crystal, symmetry, system, functional, result
Pb3SnSe3Te, Amm2, biaxially strained by -2% in the (001) plane, TASK, optical transition energy (median) 3.125 eV
Sr2HgGe, Fm-3m, -, DFT-HSE06, optical transition energy (median) 0.719 eV
Al2TaNbO8, P2, -, DFT-r2SCAN, optical transition energy (median) 8.892 eV
Ba2MgSeO6, Fm-3m, -, DFT (LDA), optical transition energy (median) 8.966 eV
BaZn2As2, P-3m1, biaxially strained by -2% in the (0001) plane, HSE06+BSE, optical transition energy (median) 3.060 eV
In4AlP4Sb, Imm2, at 1 GPa, MGGAC, optical transition energy (median) 4.873 eV
calcium dihydride, P42/mnm, -, DFT-r2SCAN, optical transition energy (median) 7.072 eV; total energy with respect to the P63/mmc structure 62.36 meV per atom
HfO3, Cmcm, -, TPSS, optical transition energy (median) 9.559 eV
SnZrTi2O8, P422, -, DFT-r2SCAN, optical transition energy (median) 6.872 eV
SrNiH6, R-3m, -, rMS-RPBEl, optical transition energy (median) 5.404 eV
krypton, Fm-3m, P = 4 GPa, BEEF-vdW, optical transition energy (median) 12.83 eV
CZGeS, Ama2, "biaxially strained by -3% in the (001) plane, cell otherwise fixed", DFT-PBEsol, optical transition energy (median) 4.285 eV; strain-induced change in total energy 21.25 meV per atom; mean in-plane normal stress in the tension-positive convention -6.432 GPa